## substitutional carbon (C_O) with additional hydrogen near the a-SiO2/a-InGaZnO4 heterointerface, 1.7 angstroms inside the InGaZnO4 (amorphous) from interface 1
TASK results
remark: one site in one model; one charge is only metastable; the passivant doesn't stay bonded at the defect; includes a wider rearrangement of the stack; an unsure charge correction; the same calculation in HSE06 missed its lab check
E(+5/+4) − EV, with EV of amorphous InGaZnO4: 3.29 eV